[DFT (r2SCAN)] ZnAgSrBa in No. 216: average Bader volume of Ba = 29.9 Å³, average Bader volume of Sr = 22.9 Å³, average Bader volume of Ag = 38.7 Å³, average Bader volume of Zn = 36.0 Å³
[r²SCAN+U+rVV10] Rb2CuBr4 in P4/mmm: average Bader volume of Rb = 27.7 Å³, average Bader volume of Cu = 17.6 Å³, average Bader volume of Br = 39.6 Å³